DFT results

Q: What does r2SCAN+rVV10 give for CoZr6Cl15 (Im-3m, no. 229)?
A: The formation energy is -2.05 eV/atom.

Task: estimate the r²SCAN result for InAl7Ta16O48 (Fmmm, no. 69).
Answer: calculated band gap 0.49 eV

Q: What does r2SCAN+rVV10, against HSE06's band edges give for an antimony-on-tellurium substitution in Hg2SiTe4 (I-4, no. 82)?
A: The defect's deepest level, from the nearer band edge is 0.30 eV, the defect's donor level, below the conduction-band bottom is 0.97 eV and the defect's acceptor level, above the valence-band top is 0.30 eV.

Q: What does r2SCANh give for Cs2PdAs2 (Cmcm)?
A: The net magnetic moment is 0.00 μB/atom.

Q: What does vdW-DF-cx give for Ge2As2Te5 (P-3m1, no. 164)?
A: The volume is 26.7 Å³/atom.

Task: estimate the r2SCAN+rVV10 result for Zn3Al2Te6 (C2, no. 5).
Answer: formation energy -0.54 eV/atom

Q: What does r²SCAN give for AgIr2O6 (P-31m)?
A: The elongation of the equilibrium shape is 1, the flatness of the equilibrium shape is 2.18, the mean surface energy of the equilibrium shape is 0.676 J/m², the formation energy of a 5 nm particle is -0.557 eV per atom and the sphericity of the equilibrium shape is 0.83.

Q: What does r2SCAN+rVV10 give for GaGe6Te8 (R-3, no. 148)?
A: The barrier to sliding is 10.40 meV/Å² and the barrier to sliding, at the harder gap if there are two is 10.40 meV/Å².

Q: What does r²SCAN give for Ba8GaRh7F40 (P-1, no. 2)?
A: The density is 5.53 g/cm³, the energy above competing phases is 68 meV/atom and the cohesive energy is 4.57 eV/atom.

Q: What does HSE06 give for Ta3N5 (Cmcm, no. 63)?
A: The bulk modulus in HSE06 is 265 GPa, the shear modulus in HSE06 is 112 GPa and the Young's modulus in HSE06 is 295 GPa.

Q: What does HSE06 give for Cd5Al2Te8 (I-4m2, no. 119)?
A: The calculated least direct gap is 1.98 eV.

Q: What does r2SCAN+rVV10 give for AgCu2AsTe4 (I-42m, no. 121)?
A: The energy of the cheapest swap of two unlike atoms is 0.16 eV.